Simulation summary

When a Mo monovacancy (VMo) in α-MoSi2 is calculated with RPBE (remark: not checked against measurements), the algebraically smallest eigenvalue of Pij, the elastic dipole tensor (positive if the crystal expands) is -4.9 eV, the second-largest principal component of the elastic dipole tensor (positive if the defect expands the lattice) is -4.9 eV and the largest eigenvalue of the defect force-dipole tensor (positive when the defect expands the lattice) is -0.9 eV.
When the reaction [C4H9S]* + Ru(tmm)(CO)3 → [C4H9S]Ru(tmm)(CO)2* + CO (Ru(tmm)(CO)3 = tricarbonyl(trimethylenemethane)ruthenium) at a full inhibitor layer of butanethiol (bound by BuSH → C4H9S* + ½ H2; 5.7 per nm²) on Ru (0001), bare (1.57 nm² supercell, gas pressure 10 Pa) is calculated with transition-state theory on rev-vdW-DF2//r2SCAN+rVV10 (remark: not checked against measurements; from a constrained structure, not a true saddle; the final products' energy is unknown; with estimated vibrations), the log10 of the net rate per site in s⁻¹ at 150 °C, ignoring competing reactions is -79.0, the log10 of the net rate per site in s⁻¹ at 250 °C, ignoring competing reactions is -64.2 and the log10 of the net rate per site in s⁻¹ at 350 °C, ignoring competing reactions is -54.0.
When C on O's site in MgO [Fm-3m] (charge 0, spin 1, about D3d symmetry, nucleus: C with 6 Mg at 2.18 Å, part of the defect and with the most spin) is calculated with r2SCAN on HSE06 geometries (remark: in a test radical the isotropic part was over 25% off the all-electron value), the A_iso(¹³C) is 61.2 MHz and the ¹³C anisotropic hyperfine parameter b (A∥ = a + 2b) is -33.9 MHz.
We ran ωB97X-D3(BJ) on gaseous SiEt2Cl2⁻ (doublet, anion of: dichlorodiethylsilane) (remark: the ion is at best metastable) and found that its Hirshfeld charge q(Si) is 0.18 e, its net charge on each ethyl moiety from Hirshfeld population analysis is -0.22 e, its Hirshfeld charge on each Cl atom is -0.37 e, its Hirshfeld spin population ρ_spin(Si) is 0.58, its Hirshfeld spin population on each ethyl ligand is 0.06 and its Hirshfeld spin population per Cl atom is 0.15.
We ran transition-state theory on rev-vdW-DF2//r2SCAN+rVV10 on the reaction C4H9S* + H2O → BuSH + OH* at a full inhibitor layer of butanethiol (bound by BuSH + OH* → C4H9S* + H2O; 3.0 per nm²) on hydroxylated m-ZrO2(-111) with 4.5 bridging OH/nm² (1.33 nm² supercell, gas pressure 10 Pa) (remark: r2SCAN+rVV10 missed its lab check on layers' densities and losses) and found that its Arrhenius activation energy of the reaction from the adsorbed state at 250 °C is 0.45 eV, its log10 k_fwd (k_fwd in s⁻¹, adsorbed reactant) at 250 °C is 8.0, its log10 of the reverse rate constant in s⁻¹ at 250 °C is 10.8, its Arrhenius activation energy for product desorption into the gas phase at 250 °C is 0.83 eV, its 250 °C desorption rate constant of the gaseous product, as log10(k/s⁻¹) is 9.7 and its lg of the reactive collision probability at the surface at 250 °C is -2.8.
We ran PBEsol on HSE06 geometries on an Al substitutional next to a Ga substitutional (AlSi–GaSi) in diamond cubic Si (charge -1, spin 1/2, about C3v symmetry, nucleus: Si with 4 Si at 2.35 to 2.36 Å, 5.83 Å from the atom with the most spin, mean of 3 alike) and found that its net spin within the atom's Voronoi cell is 0.014 electrons.
We ran ωB97M-V//ωB97X-D3(BJ) on the gas-phase dissociation CoH2⁻ → CoH⁻ + H (remark: not checked against measurements; a ground state's spin is unsure) and found that its dissociation energy at 0 K is 3.31 eV.
We ran r2SCAN+rVV10 on a wurtzite AlN(0001) capacitor with short-circuited Pt(110) electrodes (8 cation planes thick, fcc Pt strained to fit the film, abrupt single-domain model, at the interface that the polarization points toward) (remark: not checked against measurements; an electrode reconstructed) and found that its N_contacts/A for Al(film)–Pt(electrode) is 12.0 per nm², its d_min(Al_film–Pt_electrode) is 2.45 Å and its average Al(film)–Pt(electrode) contact distance is 2.47 Å.